Relaxed structures from a DFT study of Cr on Si's site at the C core of the basal 90° Shockley partial in SiC (P63mc)

They can include metastable forms and reference structures, such as a clean host or a free molecule. Learned potentials proposed many of the starting structures, and made any amorphous part.

The defect in the dipole's cell (C448CrSi447, charge +2, net moment 2 μB), relaxed in r2SCAN:
896
Lattice="19.5304 -20.1947 -1.4829 17.7455 20.1947 1.5496 0 0 12.3107" pbc="T T T"
C 7.033 -2.955 -0.065
Si 5.345 -2.249 -0.089
C 19.101 -17.969 -0.031
Si 20.899 -17.343 -0.031
C 20.982 -15.451 -0.008
C 15.688 -15.424 -0.013
Si 17.463 -14.8 -0.007
Si 22.774 -14.824 -0.001
C 17.499 -12.908 0.014
C 22.814 -12.921 0.024
Si 15.737 -12.275 0.015
Si 21.041 -12.285 0.022
Si 26.387 -12.313 0.046
C 10.429 -10.415 0.024
C 15.737 -10.397 0.033
C 21.052 -10.391 0.04
Si 13.964 -9.78 0.033
Si 19.272 -9.76 0.04
Si 24.618 -9.748 0.049
C 8.649 -7.951 0.007
Si 10.422 -7.363 0.037
C 31.812 -5.316 0.028
Si 6.944 -4.845 -0.024
Si 28.178 -4.585 0.035
C 33.732 -2.81 -0.005
C 28.168 -2.608 0.001
Si 31.964 -2.155 -0.02
C 26.399 -10.397 0.052
C 13.942 -7.902 0.05
C 19.251 -7.863 0.059
C 24.615 -7.831 0.064
C 29.973 -7.826 0.051
Si 15.699 -7.262 0.058
Si 21.022 -7.232 0.065
Si 26.398 -7.181 0.065
C 10.416 -5.511 0.059
C 15.647 -5.378 0.08
C 20.969 -5.339 0.085
C 26.383 -5.258 0.079
Si 12.149 -4.836 0.077
Si 17.395 -4.73 0.086
Si 22.738 -4.695 0.093
C 12.1 -2.949 0.116
C 17.279 -2.836 0.109
C 22.623 -2.799 0.122
Si 10.343 -2.464 0.131
Si 15.486 -2.223 0.116
Si 20.794 -2.189 0.115
Si 26.231 -2.087 0.129
C 15.254 -0.337 0.14
C 20.58 -0.304 0.134
Si 18.769 0.323 0.123
Si 13.425 0.274 0.177
Si 24.046 0.376 0.189
C 25.86 -0.222 0.299
C 9.952 -0.614 0.387
C 8.436 -0.526 1.159
C 29.599 -0.198 1.304
C 2.937 -0.316 1.417
Si 4.762 0.3 1.375
Si 31.41 0.394 1.431
C 4.938 2.187 1.436
Si 6.77 2.776 1.444
Si 18.244 -17.331 1.51
C 23.655 -15.47 1.535
C 18.327 -15.441 1.529
Si 14.834 -14.774 1.529
Si 20.109 -14.811 1.534
Si 7.768 -7.352 1.54
C 7.784 -5.493 1.526
C 4.443 -2.871 1.455
C 30.994 -2.758 1.531
Si 7.917 -2.389 1.466
Si 2.715 -2.212 1.456
Si 34.667 -2.187 1.528
Si 29.203 -2.064 1.502
C 34.873 -0.291 1.492
Si 36.682 0.335 1.504
C 31.583 2.277 1.501
Si 33.362 2.886 1.514
Si 28.168 3.026 1.526
C 6.819 4.678 1.497
C 28.179 4.869 1.542
Si 29.949 5.454 1.54
C 12.206 9.778 1.55
Si 10.43 10.437 1.543
C 15.801 12.31 1.531
C 21.103 12.287 1.536
Si 17.585 12.932 1.529
Si 22.874 12.891 1.538
Si 12.242 12.973 1.528
C 17.646 14.826 1.508
C 22.917 14.773 1.517
Si 14.099 15.484 1.504
Si 19.436 15.453 1.504
C 19.557 17.351 1.475
Si 17.811 17.996 1.474
C 14.857 -12.894 1.55
C 20.151 -12.913 1.556
C 25.487 -12.945 1.578
Si 13.092 -12.271 1.551
Si 18.383 -12.282 1.557
Si 23.711 -12.294 1.568
C 13.088 -10.406 1.568
C 18.389 -10.394 1.575
C 23.725 -10.389 1.584
Si 11.314 -9.808 1.566
Si 16.614 -9.765 1.576
Si 21.942 -9.755 1.583
Si 27.291 -9.748 1.594
C 11.303 -7.945 1.577
C 16.589 -7.876 1.595
C 21.928 -7.851 1.601
C 27.296 -7.82 1.601
Si 13.056 -7.303 1.592
Si 18.353 -7.244 1.601
Si 23.706 -7.212 1.606
Si 29.08 -7.175 1.589
C 13.022 -5.428 1.617
C 18.296 -5.355 1.622
C 23.666 -5.311 1.625
C 29.092 -5.239 1.576
Si 9.548 -4.932 1.602
Si 14.758 -4.76 1.623
Si 20.054 -4.715 1.628
Si 25.445 -4.651 1.629
Si 30.923 -4.664 1.564
Si 18.125 -2.203 1.65
C 10.468 2.098 1.619
C 15.936 2.2 1.643
C 21.251 2.23 1.642
C 26.434 2.389 1.637
Si 12.306 2.756 1.64
Si 17.701 2.837 1.635
Si 22.986 2.881 1.642
C 12.228 4.662 1.598
C 17.614 4.725 1.608
C 22.922 4.762 1.609
Si 8.624 5.293 1.557
Si 14.02 5.328 1.599
Si 19.378 5.366 1.605
Si 24.663 5.434 1.595
C 8.635 7.22 1.554
C 13.989 7.236 1.576
C 19.339 7.258 1.582
C 24.644 7.302 1.578
C 29.954 7.321 1.559
Si 12.204 7.865 1.568
Si 17.558 7.88 1.577
Si 22.868 7.896 1.579
Si 28.18 7.923 1.563
C 17.551 9.771 1.557
C 22.857 9.768 1.563
Si 15.777 10.408 1.551
Si 21.089 10.399 1.557
Si 26.397 10.38 1.566
C 9.573 -3.096 1.656
C 14.655 -2.868 1.651
C 19.934 -2.821 1.651
C 25.355 -2.747 1.666
Si 12.875 -2.277 1.667
Si 23.489 -2.162 1.665
C 12.526 -0.406 1.708
C 17.916 -0.317 1.664
C 23.229 -0.28 1.715
Si 16.098 0.308 1.671
Si 21.419 0.34 1.676
Si 26.612 0.549 1.872
Cr 10.532 0.163 1.952
Si 7.463 0.226 2.8
Si 28.843 0.555 2.815
C 5.617 -0.357 2.888
C 19.101 -17.97 3.046
Si 20.899 -17.344 3.047
Si 6.936 -4.855 3.049
C 7.018 -2.977 3
Si 5.333 -2.255 2.982
C 32.224 -0.264 2.982
Si 2.072 0.323 2.964
Si 34.034 0.352 3.026
C 7.671 2.108 2.983
C 2.239 2.214 2.986
C 29.008 2.395 3.044
Si 4.05 2.83 2.983
Si 30.769 2.949 3.047
Si 5.926 5.336 3.037
C 14.976 14.842 3.046
C 20.292 14.81 3.048
Si 22.072 15.424 3.046
Si 16.779 15.465 3.043
C 16.894 17.365 3.018
C 20.982 -15.451 3.07
C 15.688 -15.424 3.065
Si 17.463 -14.8 3.071
Si 22.774 -14.825 3.077
C 17.499 -12.908 3.092
C 22.814 -12.921 3.102
Si 15.737 -12.275 3.092
Si 21.041 -12.286 3.1
Si 26.387 -12.313 3.124
C 10.429 -10.414 3.102
C 15.736 -10.397 3.11
C 21.052 -10.391 3.118
C 26.399 -10.397 3.129
Si 13.964 -9.78 3.111
Si 19.272 -9.76 3.118
Si 24.618 -9.749 3.127
C 8.649 -7.95 3.085
C 13.942 -7.901 3.129
C 19.251 -7.863 3.136
C 24.615 -7.831 3.141
C 29.973 -7.826 3.129
Si 10.422 -7.361 3.117
Si 15.698 -7.261 3.137
Si 21.022 -7.232 3.142
Si 26.398 -7.182 3.143
C 10.415 -5.508 3.14
C 31.812 -5.316 3.105
Si 28.179 -4.585 3.113
C 33.732 -2.81 3.072
C 28.168 -2.608 3.078
Si 31.964 -2.155 3.057
C 34.202 2.24 3.051
C 9.525 4.624 3.115
C 14.931 4.705 3.144
C 20.276 4.738 3.148
C 25.547 4.833 3.135
C 30.811 4.818 3.074
Si 11.32 5.297 3.13
Si 16.708 5.352 3.141
Si 22.029 5.384 3.143
Si 27.301 5.47 3.091
C 11.309 7.218 3.108
C 16.67 7.25 3.119
C 21.996 7.269 3.121
C 27.295 7.328 3.1
Si 9.53 7.866 3.093
Si 14.884 7.872 3.113
Si 20.219 7.885 3.118
Si 25.52 7.915 3.113
C 9.537 9.788 3.082
C 14.882 9.772 3.092
C 20.208 9.769 3.098
C 25.511 9.775 3.107
Si 13.105 10.416 3.086
Si 18.438 10.404 3.092
Si 23.738 10.387 3.1
C 13.127 12.329 3.07
C 18.459 12.301 3.071
C 23.741 12.262 3.082
Si 14.92 12.944 3.066
Si 20.235 12.92 3.07
C 15.645 -5.377 3.16
C 20.969 -5.339 3.163
C 26.383 -5.258 3.157
Si 12.143 -4.825 3.16
Si 17.393 -4.729 3.164
Si 22.737 -4.695 3.17
C 12.085 -2.932 3.204
C 17.274 -2.835 3.186
C 22.623 -2.799 3.199
Si 10.326 -2.417 3.215
Si 15.477 -2.224 3.193
Si 20.793 -2.189 3.192
Si 26.232 -2.087 3.207
C 15.223 -0.338 3.209
C 20.579 -0.304 3.21
Si 18.767 0.323 3.199
C 13.234 2.164 3.19
C 18.605 2.215 3.177
C 23.869 2.262 3.187
Si 9.526 2.695 3.151
Si 15.016 2.815 3.176
Si 20.356 2.853 3.175
Si 25.57 2.975 3.173
Si 13.374 0.273 3.254
Si 24.047 0.376 3.266
C 25.861 -0.221 3.377
C 9.75 -0.555 3.631
C 8.271 -0.578 4.219
C 29.6 -0.198 4.382
C 4.439 -2.874 4.532
Si 7.872 -2.41 4.542
Si 2.712 -2.214 4.534
C 2.928 -0.318 4.496
Si 4.749 0.297 4.459
Si 31.411 0.394 4.509
C 4.931 2.185 4.516
Si 6.763 2.776 4.532
C 18.005 19.892 4.525
Si 18.245 -17.331 4.588
C 23.655 -15.47 4.613
C 18.327 -15.441 4.607
Si 14.834 -14.774 4.607
Si 20.109 -14.811 4.612
C 14.857 -12.894 4.628
C 20.151 -12.913 4.634
Si 13.092 -12.27 4.629
Si 18.383 -12.282 4.634
Si 23.71 -12.294 4.646
C 13.088 -10.405 4.645
Si 11.314 -9.807 4.644
Si 7.768 -7.35 4.618
C 7.783 -5.489 4.603
Si 30.923 -4.664 4.641
C 30.995 -2.758 4.609
Si 34.668 -2.187 4.605
Si 29.203 -2.064 4.579
C 34.873 -0.291 4.57
Si 36.682 0.335 4.582
C 31.584 2.277 4.579
Si 33.362 2.886 4.592
Si 28.168 3.026 4.604
C 6.817 4.678 4.575
C 28.179 4.869 4.619
Si 8.623 5.29 4.64
Si 29.949 5.454 4.618
C 8.635 7.218 4.631
C 29.954 7.321 4.637
Si 12.204 7.864 4.645
Si 28.18 7.923 4.641
C 12.206 9.777 4.627
C 17.551 9.771 4.634
C 22.857 9.768 4.641
Si 10.43 10.437 4.62
Si 15.776 10.407 4.628
Si 21.089 10.398 4.634
Si 26.397 10.381 4.645
C 15.8 12.31 4.608
C 21.101 12.285 4.614
Si 17.585 12.932 4.606
Si 22.872 12.888 4.615
Si 12.242 12.973 4.606
C 17.645 14.826 4.585
C 22.911 14.767 4.593
Si 14.099 15.484 4.582
Si 19.435 15.452 4.582
C 19.556 17.351 4.551
Si 17.81 17.995 4.551
C 25.487 -12.944 4.656
C 18.389 -10.394 4.653
C 23.725 -10.389 4.661
Si 16.614 -9.765 4.653
Si 21.942 -9.755 4.661
Si 27.291 -9.748 4.671
C 11.303 -7.945 4.655
C 16.589 -7.876 4.672
C 21.928 -7.85 4.678
C 27.296 -7.82 4.678
Si 13.056 -7.3 4.669
Si 18.353 -7.244 4.678
Si 23.706 -7.212 4.683
Si 29.08 -7.175 4.666
C 13.02 -5.425 4.695
C 18.295 -5.355 4.699
C 23.666 -5.31 4.703
C 29.092 -5.238 4.654
Si 9.547 -4.917 4.679
Si 14.754 -4.755 4.703
Si 20.054 -4.715 4.705
Si 25.445 -4.651 4.706
C 9.559 -3.072 4.739
C 14.648 -2.859 4.732
C 19.934 -2.82 4.728
C 25.355 -2.747 4.743
Si 18.124 -2.203 4.726
Si 23.489 -2.161 4.742
C 17.91 -0.317 4.735
Si 16.09 0.308 4.745
C 10.506 2.096 4.729
C 15.933 2.2 4.718
C 21.251 2.23 4.719
C 26.434 2.389 4.714
Si 12.304 2.777 4.721
Si 17.699 2.837 4.711
Si 22.986 2.881 4.72
C 12.236 4.673 4.678
C 17.613 4.725 4.685
C 22.922 4.762 4.686
Si 14.021 5.333 4.678
Si 19.378 5.366 4.682
Si 24.663 5.434 4.673
C 13.991 7.239 4.654
C 19.339 7.258 4.66
C 24.644 7.302 4.655
Si 17.558 7.88 4.654
Si 22.868 7.896 4.657
Si 12.866 -2.264 4.755
C 12.548 -0.38 4.833
C 23.229 -0.28 4.792
Si 21.419 0.34 4.753
Si 10.698 0.209 5.002
Si 26.613 0.549 4.951
Si 7.461 0.209 5.856
Si 28.843 0.555 5.893
C 5.609 -0.36 5.97
Si 2.07 0.323 6.045
C 19.101 -17.97 6.125
Si 20.899 -17.344 6.126
C 20.982 -15.451 6.148
C 15.688 -15.424 6.142
Si 17.463 -14.8 6.149
Si 6.932 -4.858 6.131
C 7.005 -2.986 6.087
Si 5.327 -2.256 6.064
Si 31.964 -2.155 6.135
C 32.225 -0.264 6.06
Si 34.035 0.352 6.105
C 7.678 2.105 6.054
C 2.237 2.213 6.066
C 34.203 2.239 6.129
C 29.008 2.395 6.122
Si 4.049 2.83 6.064
Si 30.769 2.95 6.125
Si 5.926 5.337 6.116
C 13.127 12.329 6.147
C 18.458 12.301 6.149
Si 14.92 12.944 6.143
Si 20.234 12.919 6.148
C 14.976 14.842 6.124
C 20.29 14.809 6.126
Si 22.07 15.421 6.124
Si 16.779 15.465 6.12
C 16.894 17.365 6.096
Si 22.773 -14.825 6.155
C 17.499 -12.908 6.169
C 22.814 -12.921 6.18
Si 15.737 -12.275 6.17
Si 21.041 -12.285 6.177
Si 26.387 -12.312 6.201
C 10.429 -10.414 6.179
C 15.736 -10.397 6.188
C 21.052 -10.391 6.195
C 26.398 -10.396 6.207
Si 13.964 -9.779 6.188
Si 19.273 -9.76 6.196
Si 24.618 -9.748 6.204
C 8.649 -7.949 6.163
C 13.943 -7.901 6.205
C 19.251 -7.863 6.214
C 24.615 -7.831 6.219
C 29.973 -7.826 6.206
Si 10.421 -7.357 6.193
Si 15.698 -7.26 6.213
Si 21.023 -7.231 6.22
Si 26.398 -7.181 6.22
C 10.413 -5.505 6.216
C 15.646 -5.375 6.236
C 20.969 -5.338 6.24
C 26.383 -5.258 6.234
C 31.812 -5.316 6.183
Si 12.142 -4.821 6.238
Si 17.394 -4.729 6.242
Si 22.738 -4.695 6.247
Si 28.179 -4.585 6.191
C 33.733 -2.81 6.15
C 28.168 -2.608 6.156
Si 9.537 2.701 6.224
C 9.525 4.628 6.196
C 14.935 4.71 6.222
C 20.276 4.738 6.226
C 25.547 4.832 6.213
C 30.811 4.818 6.151
Si 11.32 5.3 6.208
Si 16.71 5.354 6.219
Si 22.029 5.384 6.221
Si 27.301 5.47 6.169
C 11.31 7.22 6.186
C 16.671 7.252 6.197
C 21.996 7.269 6.199
C 27.295 7.328 6.178
Si 9.53 7.867 6.171
Si 14.885 7.874 6.19
Si 20.219 7.885 6.195
Si 25.52 7.915 6.19
C 9.537 9.788 6.16
C 14.882 9.773 6.17
C 20.208 9.768 6.176
C 25.511 9.775 6.184
Si 13.105 10.416 6.163
Si 18.438 10.404 6.17
Si 23.738 10.387 6.177
C 23.741 12.262 6.159
C 12.083 -2.934 6.284
C 17.277 -2.835 6.264
C 22.623 -2.799 6.276
Si 10.323 -2.403 6.315
Si 15.482 -2.221 6.272
Si 20.793 -2.189 6.269
Si 26.231 -2.087 6.285
C 15.247 -0.335 6.295
C 20.578 -0.304 6.286
Si 13.423 0.28 6.342
Si 18.766 0.324 6.274
Si 24.047 0.376 6.344
C 13.242 2.171 6.268
C 18.605 2.215 6.254
C 23.869 2.262 6.265
Si 15.02 2.819 6.254
Si 20.356 2.853 6.252
Si 25.57 2.975 6.251
C 25.861 -0.222 6.455
C 9.887 -0.571 6.625
C 8.311 -0.559 7.268
C 29.601 -0.198 7.46
Si 4.753 0.296 7.536
C 4.437 -2.874 7.614
Si 7.89 -2.393 7.607
Si 2.712 -2.213 7.614
C 2.929 -0.317 7.577
C 34.874 -0.292 7.649
Si 31.411 0.394 7.586
C 4.935 2.185 7.593
Si 6.771 2.773 7.602
C 19.555 17.351 7.63
Si 17.81 17.995 7.63
C 18.004 19.892 7.604
Si 18.244 -17.331 7.665
C 23.655 -15.471 7.691
C 18.327 -15.441 7.685
Si 14.834 -14.774 7.685
Si 20.109 -14.81 7.69
C 14.857 -12.894 7.705
C 20.15 -12.913 7.712
C 25.487 -12.944 7.733
Si 13.092 -12.27 7.707
Si 18.383 -12.282 7.712
Si 23.71 -12.293 7.724
C 13.088 -10.405 7.723
C 18.389 -10.394 7.73
C 23.724 -10.389 7.739
Si 11.314 -9.807 7.72
Si 16.615 -9.765 7.731
Si 21.942 -9.755 7.738
Si 27.291 -9.747 7.749
C 11.303 -7.945 7.731
C 16.589 -7.876 7.749
Si 7.767 -7.351 7.697
Si 13.056 -7.301 7.746
Si 29.08 -7.175 7.744
C 7.781 -5.494 7.682
C 29.092 -5.238 7.731
Si 30.923 -4.664 7.719
C 30.995 -2.759 7.687
Si 34.668 -2.187 7.684
Si 29.204 -2.064 7.657
Si 36.684 0.335 7.662
C 31.584 2.277 7.656
Si 33.362 2.886 7.67
Si 28.167 3.026 7.682
C 6.818 4.679 7.652
C 28.179 4.869 7.697
Si 8.623 5.293 7.716
Si 29.949 5.454 7.695
C 8.635 7.221 7.709
C 13.992 7.24 7.732
C 19.34 7.258 7.737
C 24.643 7.302 7.733
C 29.954 7.321 7.715
Si 12.205 7.866 7.723
Si 17.559 7.881 7.732
Si 22.868 7.896 7.734
Si 28.18 7.923 7.718
C 12.207 9.779 7.705
C 17.551 9.772 7.712
C 22.857 9.768 7.718
Si 10.43 10.438 7.698
Si 15.777 10.408 7.706
Si 21.088 10.397 7.712
Si 26.397 10.381 7.722
C 15.8 12.311 7.686
C 21.1 12.284 7.691
Si 17.585 12.932 7.684
Si 22.87 12.886 7.693
Si 12.242 12.973 7.683
C 17.645 14.826 7.663
C 22.908 14.763 7.671
Si 14.099 15.484 7.66
Si 19.435 15.452 7.66
C 21.928 -7.85 7.756
C 27.296 -7.819 7.756
Si 18.353 -7.244 7.755
Si 23.706 -7.211 7.761
C 13.022 -5.426 7.771
C 18.296 -5.355 7.776
C 23.666 -5.31 7.78
Si 9.543 -4.92 7.757
Si 14.756 -4.755 7.78
Si 20.055 -4.715 7.783
Si 25.445 -4.65 7.784
C 9.558 -3.087 7.82
C 14.654 -2.861 7.809
C 19.936 -2.821 7.805
C 25.354 -2.747 7.82
Si 12.873 -2.262 7.829
Si 18.128 -2.203 7.803
Si 23.489 -2.162 7.82
C 17.921 -0.317 7.815
Si 16.108 0.31 7.824
Si 21.418 0.34 7.83
C 10.51 2.088 7.804
C 15.938 2.202 7.797
C 21.25 2.23 7.797
C 26.434 2.389 7.792
Si 12.306 2.775 7.797
Si 17.702 2.839 7.789
Si 22.985 2.881 7.797
C 12.237 4.674 7.755
C 17.615 4.726 7.763
C 22.922 4.762 7.764
Si 14.022 5.334 7.755
Si 19.379 5.367 7.76
Si 24.663 5.434 7.75
C 12.578 -0.377 7.909
C 23.228 -0.28 7.869
Si 26.613 0.549 8.029
Si 10.712 0.192 8.051
Si 7.495 0.213 8.918
C 5.628 -0.357 9.043
Si 28.842 0.555 8.97
Si 5.335 -2.251 9.139
C 32.225 -0.264 9.138
Si 2.077 0.323 9.126
C 7.685 2.109 9.129
C 2.24 2.213 9.144
Si 4.052 2.829 9.139
C 19.101 -17.969 9.202
Si 20.899 -17.343 9.203
C 20.982 -15.45 9.226
C 15.688 -15.424 9.22
Si 17.463 -14.8 9.226
Si 22.774 -14.824 9.232
C 17.499 -12.908 9.247
Si 15.737 -12.275 9.248
C 8.649 -7.95 9.241
Si 6.936 -4.851 9.206
C 7.015 -2.974 9.16
C 33.733 -2.81 9.228
C 28.168 -2.607 9.234
Si 31.964 -2.155 9.213
Si 34.034 0.352 9.182
C 34.202 2.24 9.207
C 29.008 2.395 9.2
Si 30.769 2.949 9.202
C 30.811 4.818 9.229
Si 5.926 5.337 9.192
Si 27.301 5.47 9.247
Si 9.53 7.869 9.248
C 9.537 9.79 9.237
C 14.882 9.773 9.248
Si 13.105 10.417 9.241
Si 18.438 10.404 9.248
C 13.127 12.329 9.225
C 18.458 12.301 9.227
C 23.74 12.261 9.237
Si 14.921 12.944 9.222
Si 20.234 12.918 9.226
C 14.976 14.842 9.202
C 20.29 14.809 9.204
Si 22.069 15.422 9.202
Si 16.779 15.465 9.199
C 16.895 17.365 9.175
C 22.814 -12.921 9.257
Si 21.041 -12.285 9.255
Si 26.387 -12.311 9.278
C 10.429 -10.414 9.257
C 15.737 -10.397 9.265
C 21.052 -10.391 9.273
C 26.398 -10.395 9.285
Si 13.965 -9.78 9.265
Si 19.272 -9.76 9.273
Si 24.618 -9.748 9.282
C 13.943 -7.902 9.282
C 19.251 -7.863 9.291
C 24.615 -7.831 9.297
C 29.973 -7.826 9.284
Si 10.422 -7.361 9.269
Si 15.699 -7.261 9.29
Si 21.023 -7.232 9.297
Si 26.398 -7.181 9.298
C 10.416 -5.511 9.291
C 15.648 -5.377 9.313
C 20.969 -5.339 9.318
C 26.383 -5.258 9.312
C 31.812 -5.316 9.261
Si 12.143 -4.825 9.312
Si 17.396 -4.729 9.319
Si 22.738 -4.695 9.325
Si 28.178 -4.585 9.268
C 17.281 -2.836 9.341
Si 15.489 -2.221 9.348
Si 20.794 -2.189 9.347
C 13.248 2.172 9.347
C 18.606 2.215 9.333
C 23.869 2.262 9.343
Si 9.543 2.702 9.29
Si 15.023 2.821 9.332
Si 20.357 2.853 9.331
Si 25.569 2.975 9.329
C 9.527 4.631 9.271
C 14.936 4.711 9.3
C 20.276 4.738 9.304
C 25.547 4.833 9.29
Si 11.321 5.302 9.284
Si 16.711 5.355 9.297
Si 22.029 5.384 9.299
C 11.31 7.222 9.264
C 16.672 7.253 9.274
C 21.996 7.269 9.277
C 27.295 7.328 9.255
Si 14.886 7.874 9.268
Si 20.219 7.885 9.273
Si 25.52 7.915 9.268
C 20.208 9.768 9.254
C 25.511 9.775 9.262
Si 23.737 10.387 9.255
C 12.089 -2.938 9.356
C 22.623 -2.799 9.354
Si 10.329 -2.41 9.382
Si 26.231 -2.087 9.362
C 15.262 -0.335 9.372
C 20.581 -0.304 9.365
Si 13.443 0.281 9.411
Si 18.771 0.324 9.354
Si 24.046 0.376 9.421
C 25.858 -0.222 9.532
C 9.908 -0.575 9.689
C 8.33 -0.549 10.349
C 29.601 -0.198 10.537
Si 4.78 0.296 10.614
Si 18.244 -17.33 10.743
C 4.447 -2.87 10.693
Si 7.898 -2.385 10.68
Si 2.718 -2.212 10.693
Si 29.203 -2.064 10.735
C 2.947 -0.317 10.658
C 34.873 -0.291 10.726
Si 36.682 0.335 10.739
Si 31.411 0.394 10.664
C 4.941 2.186 10.671
C 31.584 2.277 10.734
Si 6.773 2.776 10.672
Si 33.362 2.886 10.747
C 6.819 4.68 10.729
C 17.645 14.826 10.742
C 22.91 14.767 10.749
Si 14.099 15.484 10.737
Si 19.436 15.453 10.738
C 19.557 17.352 10.711
Si 17.811 17.996 10.709
C 18.008 19.892 10.685
C 23.656 -15.47 10.768
C 18.327 -15.441 10.762
Si 14.834 -14.774 10.762
Si 20.109 -14.81 10.768
C 14.857 -12.894 10.783
C 20.151 -12.913 10.789
C 25.488 -12.944 10.811
Si 13.092 -12.271 10.784
Si 18.383 -12.282 10.79
Si 23.711 -12.294 10.801
C 13.089 -10.406 10.8
C 18.389 -10.394 10.808
C 23.725 -10.389 10.817
Si 11.314 -9.808 10.798
Si 16.615 -9.766 10.808
Si 21.942 -9.755 10.816
Si 27.291 -9.748 10.827
C 11.304 -7.946 10.809
C 16.589 -7.876 10.827
C 21.928 -7.85 10.834
C 27.296 -7.82 10.834
Si 7.766 -7.351 10.774
Si 13.057 -7.304 10.822
Si 18.353 -7.244 10.833
Si 23.706 -7.211 10.839
Si 29.079 -7.175 10.822
C 7.78 -5.491 10.76
C 13.024 -5.429 10.846
C 29.092 -5.238 10.809
Si 9.545 -4.93 10.829
Si 30.923 -4.664 10.797
C 30.995 -2.759 10.764
Si 34.668 -2.186 10.761
Si 28.167 3.026 10.76
C 12.238 4.676 10.832
C 17.615 4.726 10.841
C 22.922 4.762 10.842
C 28.179 4.869 10.775
Si 8.623 5.299 10.787
Si 14.023 5.335 10.832
Si 19.379 5.367 10.838
Si 24.663 5.434 10.828
Si 29.949 5.455 10.773
C 8.635 7.225 10.785
C 13.992 7.24 10.809
C 19.34 7.259 10.816
C 24.644 7.302 10.811
C 29.954 7.321 10.792
Si 12.205 7.866 10.8
Si 17.558 7.881 10.81
Si 22.868 7.896 10.812
Si 28.18 7.923 10.796
C 12.207 9.779 10.783
C 17.551 9.772 10.79
C 22.857 9.768 10.797
Si 10.43 10.438 10.776
Si 15.777 10.408 10.784
Si 21.089 10.398 10.79
Si 26.397 10.381 10.8
C 15.8 12.311 10.764
C 21.101 12.285 10.769
Si 17.585 12.932 10.762
Si 22.872 12.888 10.771
Si 12.242 12.973 10.761
C 18.297 -5.355 10.854
C 23.666 -5.31 10.858
Si 14.758 -4.757 10.856
Si 20.055 -4.715 10.861
Si 25.445 -4.65 10.862
C 9.561 -3.097 10.886
C 14.659 -2.863 10.884
C 19.937 -2.821 10.883
C 25.354 -2.747 10.898
Si 12.882 -2.269 10.897
Si 18.128 -2.203 10.882
Si 23.489 -2.162 10.898
C 17.923 -0.317 10.895
C 23.228 -0.28 10.948
Si 16.109 0.309 10.904
Si 21.419 0.34 10.909
C 10.515 2.091 10.877
C 15.938 2.201 10.876
C 21.251 2.23 10.875
C 26.434 2.389 10.87
Si 12.311 2.779 10.872
Si 17.702 2.838 10.868
Si 22.986 2.881 10.875
C 12.596 -0.382 10.971
Si 10.763 0.204 11.087
Si 26.613 0.548 11.105
Si 7.546 0.232 12.003
Si 28.842 0.555 12.047
C 5.665 -0.355 12.135
C 32.224 -0.264 12.216
Si 2.075 0.324 12.199
C 7.688 2.118 12.206
C 2.24 2.214 12.22
Si 4.053 2.831 12.215
Si 34.033 0.352 12.26
C 34.202 2.24 12.284
C 29.008 2.395 12.277
Si 30.769 2.949 12.28
C 9.524 4.64 12.341
C 30.811 4.818 12.307
Si 5.927 5.336 12.269
Si 27.301 5.47 12.324
C 11.311 7.221 12.341
C 27.295 7.328 12.333
Si 9.53 7.868 12.326
Si 14.884 7.873 12.346
Si 25.52 7.915 12.346
C 9.537 9.789 12.315
C 14.882 9.772 12.326
C 20.208 9.769 12.332
C 25.511 9.774 12.34
Si 13.105 10.416 12.319
Si 18.438 10.405 12.326
Si 23.737 10.387 12.333
C 13.127 12.329 12.303
C 18.459 12.301 12.305
C 23.74 12.262 12.315
Si 14.92 12.944 12.299
Si 20.236 12.92 12.304
C 14.976 14.842 12.28
C 20.293 14.811 12.282
Si 22.074 15.425 12.28
Si 16.779 15.465 12.276
C 16.894 17.365 12.252
C 13.243 2.166 12.424
C 18.606 2.215 12.411
C 23.869 2.262 12.42
Si 9.531 2.72 12.352
Si 15.021 2.818 12.41
Si 20.357 2.853 12.409
Si 25.569 2.975 12.406
C 14.934 4.708 12.377
C 20.276 4.738 12.382
C 25.547 4.832 12.368
Si 11.32 5.301 12.359
Si 16.71 5.354 12.375
Si 22.029 5.384 12.377
C 16.671 7.251 12.352
C 21.996 7.269 12.354
Si 20.219 7.885 12.351
C 18.007 19.893 13.759
